Al (aluminum) in Fm-3m, Al-site Sn impurity at the edge dislocation (b = 1/2⟨110⟩), 1/2⟨110⟩(111) slip system, dislocation line along ⟨112⟩, one defect every 9.8 Å along the dislocation by RPBE on PBEsol geometries (remark: the same calculation in r2SCAN missed its lab check) -> segregation energy to the dislocation, sign chosen so that positive means attraction 0.48 eV
RhAl (rhodium aluminide) in Pm-3m, C atoms randomly occupying interstitial sites, c = 6.1/100 per lattice site by LDA on PBEsol geometries (remark: a cell changed shape, which a film might not allow) -> density of states at the Fermi level 0.33 states/(eV atom)
Si-N bond breaking in silicon nitride (modeled by the cluster Si(OH)<sub>3</sub>-NH<sub>2</sub>) by H2O with assistance from F⁻ in aqueous solution, associative attack at 1 molar etchant, with 3 more water molecules included explicitly by ωB97M-V/C-PCM//B3LYP-D4 (remark: this method missed its lab check) -> Gibbs free energy of association of the separated reactants into the reactant complex at 25 °C 6.2 kJ/mol, Gibbs free energy of the first transition state (Si-O bond formation) relative to the separated reactants at 25 °C 54.2 kJ/mol, ΔG(separated reactants → intermediate adduct) at 25 °C 50.1 kJ/mol, Gibbs free energy ΔG at 25 °C of the second transition state, in which the Si–N bond breaks and H is transferred, referenced to infinitely separated reactants 57.0 kJ/mol, ΔG(separated reactants → product complex) at 25 °C -38.7 kJ/mol
CCHC(C)O on the (321) surface of molybdenum by rev-vdW-DF2 -> adsorbate net charge from Bader charge analysis -2.46 e, change in work function due to adsorption of one adsorbate per 1.11 nm² 0.05 eV, largest harmonic frequency of the adsorbed species 2973 cm^-1
CH<sub>3</sub>N(CH<sub>3</sub>)CH<sub>2</sub>CN(CH<sub>3</sub>)CH<sub>3</sub>* → CH<sub>3</sub>N(CH<sub>3</sub>)CH<sub>2</sub>C* + N(CH<sub>3</sub>)<sub>2</sub>* on Al/Ni-terminated NiAl(110) by optB88-vdW//rev-vdW-DF2 (remark: not checked against measurements) -> ΔE<sub>r</sub> (each adsorbed species calculated separately) -0.24 eV
phosphosilicate glass with one P to eight Si (modelled as Si32P4O74), reaction Si-O + H2O → Si-OH + H-O of one molecule with one Si-O bond, at one 1.6 Å bond picked as typical, with the attacked Si bonded to 4 O, and the leaving O to 2 Si at an angle of 161° to the bond by transition-state theory on r²SCAN+rVV10 (remark: not checked against measurements; the glass is a bond-switching model; no tunnelling or back reaction) -> log10 of the attempt frequency in s⁻¹ at 25 °C, including the zero-point energy factor 10.9, intrinsic rate constant at 400 °C with the molecule in place at the bond (log10 of the value in s⁻¹) -2.7, log₁₀ of the pseudo-first-order rate constant per bond in s⁻¹, in equilibrium with gas at 1 bar and 400 °C -5.9, log10 of the attempt frequency in s⁻¹ at 400 °C, including the zero-point energy factor 10.7, intrinsic rate constant at 900 °C with the molecule in place at the bond (log10 of the value in s⁻¹) 2.9, log₁₀ of the pseudo-first-order rate constant per bond in s⁻¹, in equilibrium with gas at 1 bar and 900 °C -1.2
RuO<sub>4</sub> adsorbed on α-cristobalite SiO<sub>2</sub>(101) with 4.9 Si-CH<sub>3</sub> per nm², undissociated, 0.61 molecules/nm² by HSE06-D3//r²SCAN+rVV10 (remark: not checked against measurements; at best metastable, as a reacted form is lower in r2SCAN+rVV10) -> electronic adsorption energy ΔE<sub>ads</sub>, exothermic negative -0.39 eV
the gas-phase ion-pair formation e⁻ + SeCl(OiPr) → Se(OiPr)⁺ + Cl⁻ + e⁻ by r²SCAN-D4//ωB97X-D3(BJ) (remark: not checked against measurements) -> thermodynamic energy threshold E<sub>thr</sub> at 0 K 7.37 eV
Ta (tantalum) in Im-3m, uniaxial strain ⊥ (100), zero transverse strain by DFT-PBEsol (remark: past the first instability in r2SCAN) -> true tensile stress σ at ε = 57% 35.6 GPa, true tensile stress σ at ε = 60% 35.6 GPa, true tensile stress σ at ε = 63% 35.6 GPa, true tensile stress σ at ε = 66% 35.6 GPa, true tensile stress σ at ε = 69% 35.4 GPa, true tensile stress σ at ε = 72% 35.2 GPa
H_i near the Al<sub>2</sub>O<sub>3</sub>/4H-SiC(0001) interface, 1.2 Å into the amorphous Al2O3 from interface 1, the Si face, (0001), of 4H-SiC against Al2O3, bonded to 1 O at charge +1, bonded to 2 Al at charge -1, Fermi level at the VBM of 4H-SiC, against H2 molecules by DFT-HSE06 (remark: one site in one model; includes a wider rearrangement of the stack; not checked against measurements) -> ΔH<sub>f</sub> (q = +1) -2.17 eV
intergranular diffusion of Ge along the Σ5 (310)[001] symmetrical tilt boundary in fcc Au by DFT-r2SCAN (remark: this method missed its lab check; may depend on the cell's width) -> excess energy of interstitial or interstitialcy Ge over the most favorable Ge state there 0.20 eV
reaction Si(OH)(CH<sub>3</sub>)<sub>3</sub> + H<sub>2</sub>O → CH<sub>4</sub> + Si(OH)<sub>2</sub>(CH<sub>3</sub>)<sub>2</sub> in aqueous solution, pure water as a continuum only, non-dissociated solutes at 1 mol/L by ωB97M-V/C-PCM//B3LYP-D4 (remark: checked against only a few measurements) -> G(products) − G(reactants) at 25 °C -112.9 kJ/mol
antipolar Pbca HfO<sub>2</sub> (100) slab in vacuum (3 cation layers), hkl relative to a 10.0 Å × 5.2 Å × 5.0 Å cell, unpassivated by HSE06 on r²SCAN+rVV10 geometries (remark: not checked against measurements; it may have no barrier to the lower form; only metastable) -> surface energy σ (mean of both faces) 2.25 J m⁻², E<sub>rel</sub> (reference: bulk monoclinic P21/c) 1285.9 meV per cation, vacuum-level difference ΔE<sub>vac</sub> between the two sides (absolute value) 0.25 eV
Au<sub>4</sub>Zr in Pnma, crystal structure from r2SCAN, cell edges b, a, c in order of increasing length by r²SCAN + Boltzmann transport with a constant mean free path (remark: this method missed its lab check) -> 295 K ordinary Hall coeff. (low field, B along a, − for electrons, + for holes) -4.23 ×10⁻¹⁰ m³/C, ordinary R<sub>H</sub> (B ∥ b, B → 0, 295 K) -0.350 ×10⁻¹⁰ m³/C, ordinary weak-field Hall coefficient at 295 K with the field along the c axis (negative for electron-like carriers) -1.19 ×10⁻¹⁰ m³/C, orientationally averaged weak-field ordinary Hall coefficient at 295 K -1.92 ×10⁻¹⁰ m³/C
initially bare rutile TiO2(110), after replacing 3.5 O per nm² by 2 Br each, 1.15 nm² cell by RPBE//r²SCAN+rVV10 (remark: sensitive to the slab's thickness) -> shift of the vacuum level from the unmodified surface, relative to the potential deep in the slab 0.84 eV
AlB2-type tantalum diboride, relaxed using the r2SCAN functional by DFT-HSE06 -> product of bulk resistivity and electron mean free path for current along a, with constant mean free path 5.83 ×10⁻¹⁶ Ω m², (ρ₀λ)_c, constant mean free path 5.60 ×10⁻¹⁶ Ω m², product of bulk resistivity and electron mean free path ρ<sub>0λ</sub> (constant λ, conductivity averaged over directions) 5.75 ×10⁻¹⁶ Ω m²